Calculated properties

A Cl atom (bonded to In of the surface) of reacted Si2Cl6 (split into Cl5Si2 (on P) and Cl (on In)) on bare InP(110) (coverage 0.68 per nm²) was studied in r2SCAN+rVV10 (remark: other products may be lower), where its bond length between adsorbate Cl and surface In equals 2.39 Å and its height h above the top non-H atom of the adsorbate-free slab equals 1.7 Å.
Within HSE06 on r2SCAN geometries, an O atom (neighbours Ga at 1.85 Å (which has 4 O), Zn at 1.91 Å (3 O), Ga at 1.92 Å (3 O); 3.11 Å from the defect) at an O vacancy with two H 3.0 Å away (charge +1; as H2; the missing O was bonded to 1 Ga and 2 Zn; the metals nearest to the vacant site are Ga at 1.8 Å, Zn at 2.6 Å, Zn at 2.8 Å, In at 3.1 Å and Ga at 3.7 Å) in InGaZnO₄ (amorphous, low density, 4.75 g/cm³) (remark: not checked against measurements; a learned potential made the glass; the structure isn't a minimum in HSE06; this form is never the stable one in HSE06) is found to have a one-third of the trace of the ¹⁷O hyperfine tensor of -100 MHz, an oxygen-17 principal hyperfine parameter A of smallest magnitude of -86.0 MHz, an intermediate-magnitude principal value of the ¹⁷O hyperfine tensor of -87.0 MHz and a largest-magnitude principal value of the ¹⁷O hyperfine tensor of -126 MHz.
Within r2SCAN-D4//ωB97X-D3(BJ), gaseous NbCl5(NMe3) (name: pentachloro(trimethylamine)niobium) (remark: not checked against measurements) is found to have an ionization energy without geometry relaxation of 9.72 eV, an AIE (cation is a loosely bound fragment complex) of 7.94 eV, a vertical EA of 2.24 eV, an adiabatic electron affinity Eea of 2.67 eV and a negative-ion vertical detachment energy of 2.77 eV.
A surface Al atom (bonded to 5 O; 0.7 Å below the adsorbate-free surface's top heavy atom) beside reacted SiCl2 (split into Si (on O) and 2 × Cl (on Al)) on clean α-Al₂O₃(0001) (coverage 0.73 per nm²) was studied in PBEsol ΔSCF on r2SCAN+rVV10 geometries (remark: its lab check passed, but had no case like this; its calibration, in a metal, may not carry over; other products may be lower), where its binding energy Eb of the aluminum 2p3/2 level with respect to the vacuum level of the surface without adsorbates (calibrated to one measured line) equals 78.56 eV.
Ru(acac)2(CO)2 adsorbed on Ru(0001) precovered with 5.0 CH3 per nm² (1.59 nm² cell, acac: acetylacetonate) was studied in rev-vdW-DF2, where its longest Ru-C bond length in the adsorbate equals 2.15 Å.
Within rev-vdW-DF2//r2SCAN+rVV10, the ligand transfer O* + COF2 → O-COF* + F*, which hands F to a top Sn atom (originally bonded to 5 O) on uncovered (110) surface of SnO₂ in the rutile structure (1.29 nm² cell) (remark: not checked against measurements; a barrierless path may exist; a higher saddle may lie on the way; sensitive to the slab's thickness; the saddle covers only a later part of the step) is found to have an Ea from the adsorbed state of 0.69 eV and a ΔETS (relative to the separated reactants) of -0.62 eV.
Within r2SCAN+rVV10, the reaction Zn-O + H2 → Zn-H + H-O of one molecule with one Zn-O bond in vitreous ZnSnO₃ (at one 2.07 Å bond picked as typical, with the attacked Zn bonded to 4 O, and the leaving O to 3 Zn and 1 Sn at angles of 80°, 109° and 125° to the bond, in the product) (remark: a learned potential made the glass; other bonds change too; reducing the cations instead may be far more favourable) is found to have a net charge on the attacked Zn by Bader partitioning of 1.25 e, a Bader charge of the leaving oxygen of -1.28 e, a Bader charge of the molecule's attacking hydrogen of -0.34 e and an atoms-in-molecules (AIM) net charge of the transferred hydrogen of 0.59 e.
Within DFT (r2SCAN), Nb_Si substitutional defect at a 90° Shockley partial with C core in silicon carbide (SiC) (#216) (Burgers vector 1/6⟨112⟩, line along ⟨110⟩, glide plane (111), core structure: glide set, with the double-period reconstruction, one defect per 12.3 Å of line) is found to have a dNN(Nb) at the dislocation core, q = +1 of 2.00 Å, a Loewdin partial charge of the niobium atom at the dislocation core, for overall defect charge +1 of 1.22 e, a separation between the most favourable binding site and the centre of the dislocation core in charge state +1 of 0.7 Å and an excess Voronoi volume of its most stable site in the clean dislocation core, for charge state +1 of 5.1 %.
Within binary-encounter-Bethe (BEB) theory on Hartree-Fock orbitals with an ωB97M-V threshold, gaseous SnMe3(Me-amd) (name: (N,N'-dimethylacetamidinato)trimethyltin) (remark: this method missed its lab check) is found to have a maximum total electron ionization cross section σ_max of 27.1 Å².
Within rev-vdW-DF2//r2SCAN+rVV10, the removal of one surface atom as NH3(g) on H-covered NbN(100) at a coverage of 10.3 H atoms/nm², starting from the clean surface (0.78 nm² cell) (remark: not checked against measurements; a rebuilt layer, which a real surface needn't reach; an upper bound) is found to have a removal energy of the most easily removed site found, with surface species providing any ligands of 1.71 eV.
Within DFT (LDA), polar orthorhombic (Pca21) HfO2 with Sc on 6.25% of the cation sites and compensating vacancies on 1.56% of the O sites ((111) film at -3% biaxial strain, one quasi-random Hf30Sc2O63 cell, uniform polarization reversal through the tetragonal structure) (remark: the same calculation in r2SCAN+rVV10 missed its lab check; real films switch at far lower fields) is found to have an Ec,int from the path's maximum slope, forward direction of 10.9 MV/cm and an intrinsic Ec from the steepest slope of the path (backward) of 8.9 MV/cm.
A N–H defect pair (N_O–Hᵢ) in polar orthorhombic hafnium oxide (#29) (charge -1, spin 1/2, on the O site with 3 Hf at a mean 2.10 Å, about C1 symmetry, nucleus: Hf with 7 O at 2.07 to 2.39 Å, 3.21 Å from the atom with the most spin) was studied in PBEsol on HSE06 geometries (remark: this charge is never the stable one; the electron may be partly the host's own), where its atomic spin population (Voronoi partitioning) equals 0.194 electrons.